DFT results

DFT-r2SCAN gives rhombohedral Nb₃TaC₄ (R3̄m) a crystallographic density Dx of 9.394 g/cc, a mean nearest-neighbour (NN) spacing of 2.233 angstrom, a lattice constant a of 3.164 angstrom, a length of lattice vector c of 31.05 angstrom and an average distance from the C site to its 6 nearest neighbors of 2.239 angstrom. DFT-PBEsol predicts that hexagonal NiIr₅ (P6̄m2) has a crystallographic density Dx of 20.79 g/cc, a mean nearest-neighbour (NN) spacing of 2.628 angstrom, a lattice constant a of 2.705 angstrom, a length of lattice vector c of 12.85 angstrom and an average distance from the Ir site to its 12 nearest neighbors of 2.687 angstrom. DFT-PBE predicts that zinc telluride (ZnTe) (-0.5% biaxial strain in the (001) plane) has a crystallographic density Dx of 5.464 g/cc, a mean nearest-neighbour (NN) spacing of 2.671 angstrom, a minimum first-shell coordination distance d_min of Zn of 2.671 angstrom, a maximum first-shell Zn–neighbour separation r_max of 2.671 angstrom and a strain perpendicular to the (001) plane of 0.545 %. When unstrained ZnTe (F-43m) is measured, the density is 5.72 g/cm³. DFT-PBEsol predicts that monoclinic TaAlSr₂Te₆ (C2/m) has a crystallographic density Dx of 6.174 g/cc, a mean nearest-neighbour (NN) spacing of 2.854 angstrom, a lattice constant a of 12.82 angstrom, a unit cell dimension b of 7.418 angstrom, a length of lattice vector c of 7.915 angstrom and a β (conventional cell) of 124.8 °.